* cubic boron nitride, Si_B–V_B complex, net charge 0, S = 1 spin state, roughly Cs-symmetric: DD-PBE0 on HSE06 geometries net spin on all the B atoms -0.03 electrons, net spin on all the N atoms 2.03 electrons, net spin on all the Si atoms 0.00 electrons